DFT results

- a-SiO2 surface at a coverage of 4.1 OH/nm², band of the O-C stretch of CH3 bonded to O (mixed with the Si-O stretch of O bonded to Hf and Si; the 3rd highest in wavenumber of 3 such; 2 modes per cell) at the reacting site before the step O-H* + O-Hf(OMe)3* → (O)2Hf(OMe)2* + MeOH (earlier: Hf(OMe)4 monomer binds at O-H and loses OMe as MeOH), 1.5 nm² per periodic cell: PBEsol (remark: such values missed their lab check in r2SCAN+rVV10; one small patch, and a learned potential made the glass) intensity-weighted ⟨ν̃_harm⟩ 1025 cm^-1